We ran PBE0-D3(BJ) on r²SCAN+rVV10 geometries on the reaction Si-O + HCl → Si-Cl + H-O of one molecule with one Si-O bond in vitreous Si2N2O (site selected as typical, Si–O distance 1.64 Å, first shell of 1 O and 3 N for the attacked Si and 2 Si for the leaving O, Si–O–Si = 126°) (remark: the same calculation in r2SCAN+rVV10 missed its lab check on reaction energies; a learned potential made the glass; other bonds change too) and found that its E(product) − E(empty glass) − E(free molecule) is 1.04 eV.
We ran DD-PBE0 on a substitutional fluorine impurity (F_O) in amorphous InGaZnO4 (oxygen position formerly bound to gallium (1.84 Å), zinc (1.96 Å) and indium (2.19 Å)) (remark: a learned potential made the glass; not checked against measurements; one site in one model) and found that its O vacancy filling energy relative to ½F2 (q = 0 empty, q = +1 filled, EF at the CBM, negative if exothermic) is -4.55 eV and its O vacancy filling energy relative to ½F2 (q = +2 empty, q = +1 filled, EF at the CBM, negative if exothermic) is -4.66 eV.
When the process PtBr(g) + e⁻ → Pt⁺(g) + Br(g) + 2e⁻ is calculated with CCSD(T)//ωB97X-D3(BJ) (remark: not checked against measurements; includes a large, rough spin-orbit shift), the 0 K thermochemical threshold energy is 11.70 eV.
When polar o-ZrO2 co-doped on the cation sublattice with Sc (12.5%) and Ta (12.5%) (fully relaxed Zr24Sc4Ta4O64 supercell, one special quasi-random structure) is calculated with r²SCAN (remark: not checked against measurements), the mean high-frequency relative permittivity is 5.08.
We ran r²SCAN+rVV10 on an isolated slab with 5 metal-atom layers built from bulk ferroelectric Pca21 Hf0.5Zr0.5O2 in the (111) orientation (polar axis along c, alternating Hf and Zr planes, 2 OH⁻ adsorbed on the positive surface and 2 H⁺ on the negative surface per 45 Å² cell) (remark: not checked against measurements; it may have no barrier to the lower form; only metastable) and found that its polar displacement at the film center normalized to the bulk value (along the bulk polar direction) is 192 %, its magnitude of the in-plane relative cation–anion displacement in the middle of the slab is 0.450 angstrom and its polar cation shift u⊥ w.r.t. anions (film center, toward the + face) is 0.322 angstrom.
We ran PBEsol on rescaled r²SCAN geometries on a freestanding 0.8-nm-thick (100)-oriented thin film of copper dialuminide (CuAl2) (space group I4/mcm, No. 140) (8-layer slab, Al-terminated on both sides, outermost Al–Al interlayer spacing 1.09 Å before relaxation, ordered F adlayer on the top surface at 3.5 atoms/nm², transport along [001] at 300 K) (remark: not checked against measurements) and found that its ballistic conductance per unit width is 7.93 G₀/nm, its ballistic conductance per unit cross-sectional area is 0.767 ×10¹⁵ S/m², its ratio of ballistic conductance per cross-sectional area to that of the bulk is 0.671, its bulk-normalized conductivity (CRTA, same τ as bulk) is 0.536 and its ballistic conductance normalised by that of the bare film for the same transport direction is 0.947.
When C on Si's site near the interface of nitrided SiO2 on 4H-SiC(11-20) (2.3 Å into the 4H-SiC from interface 2, at a site bonded to 3 C + 1 N) is calculated with HSE (remark: one site in one model; one charge is only metastable; this method missed its lab check), the 0/-1 trap level above the valence band edge of amorphous SiO2 is 5.88 eV, the trap level (0/-1) below EC of a-SiO2 is 1.59 eV, the Et − Ev (-1/-2), 4H-SiC is 3.34 eV, the -1/-2 charge-transition level with respect to the 4H-SiC CBM, positive below it is -0.20 eV, the -1/-2 trap level above the valence band edge of amorphous SiO2 is 5.93 eV and the trap level (-1/-2) below EC of a-SiO2 is 1.54 eV.
When Hf_W–V_Se complex in free-standing monolayer 2H-WSe2 is calculated with rev-vdW-DF2 (remark: such values missed their lab check), the charge-state transition level (1+/0) referenced to the VBM is -0.28 eV, the charge-state transition level (1+/0) under the CBM is 1.88 eV, the (+1/0) transition level referenced to vacuum is -5.59 eV, the charge-state transition level (0/1-) referenced to the VBM is 0.48 eV, the charge-state transition level (0/1-) under the CBM is 1.12 eV and the (0/-1) transition level referenced to vacuum is -4.83 eV.